Simulation summary

GaSe, two-dimensional (2D) nanosheet, biaxial in-plane strain ε = -2% by DFT (LDA) => ionization energy 6.14 eV
MnBr2, sheet by DFT (PBE) (remark: not the ground state) => ionization energy 5.83 eV